Computed values

| crystal | symmetry | functional | colour CIELAB (L*) | colour CIELAB (a*) | colour CIELAB (b*) | colour CIELAB (C*) |
|---|---|---|---|---|---|---|
| ScPdAu | I4mm | r2SCAN meta-GGA | 66 | -10 | -6 | 12 |
| NbSe3 | Cmcm | r2SCAN+rVV10 | 66 | 7 | 0.00 | 7 |
| monoclinic MoCaB3 | P2_1/m | r2SCAN meta-GGA | 76 | -3 | 3 | 4 |
| MgZrPd2Ag2In2 | P-4m2 | r2SCAN meta-GGA | 75 | 5 | 4 | 7 |
| beta-Ti3Au | Pm-3n | r2SCAN meta-GGA | 84 | 1 | 12 | 12 |
| cubic Pt2ZrMg | Fm-3m | r2SCAN meta-GGA | 69 | 10 | 3 | 11 |
| orthorhombic CuRh6Sc5 | Immm | r2SCAN meta-GGA | 75 | 1 | 10 | 10 |
| tetragonal Zn2Ni5Si | I4/mmm | r2SCAN meta-GGA | 81 | 0.00 | 10 | 10 |
| hexagonal Sc4AuN3 | P6_3/mmc | r2SCAN meta-GGA | 57 | 11 | 10 | 15 |
| monoclinic Pd2Ca2P | C2/c | r2SCAN meta-GGA | 73 | 3 | -1 | 3 |
| HfZrAuC | R3m | r2SCAN meta-GGA | 72 | 4 | 2 | 5 |
| tetragonal Cu6ScSi2 | P4/mmm | r2SCAN meta-GGA | 75 | 12 | 0.00 | 12 |
| fluorite-type SmH2 | - | r2SCAN meta-GGA | 55 | -6 | -9 | 11 |
| Ca8MgCu2 | C2/m | r2SCAN meta-GGA | 88 | -1 | 8 | 8 |
| YScSbSe | R3m | r2SCAN+rVV10 | 69 | -2 | 4 | 5 |
| cubic InFe4Zr | F-43m | r2SCAN meta-GGA | 80 | 3 | 7 | 7 |
| hexagonal Zn3Mg4 | P6/mmm | r2SCAN meta-GGA | 94 | -1 | 1 | 2 |
| monoclinic In5Zn2Y4 | P2/m | r2SCAN meta-GGA | 78 | 0.00 | 0.00 | 1 |
| rhombohedral Au4Mg2YBa | R-3m | r2SCAN meta-GGA | 83 | -5 | 14 | 15 |
| tetragonal In3AuSc4 | P4/mmm | r2SCAN meta-GGA | 75 | -1 | -1 | 1 |
| cubic Mn | Im-3m | r2SCAN meta-GGA | 66 | -4 | 6 | 7 |
| rhombohedral Ag3TeSe | R-3m | r2SCAN+rVV10 | 66 | 12 | 6 | 13 |
| monoclinic InLa8 | C2/m | r2SCAN meta-GGA | 88 | -2 | 2 | 2 |
| tetragonal PdNiFe2N | P4/mmm | r2SCAN meta-GGA | 75 | 0.00 | 1 | 1 |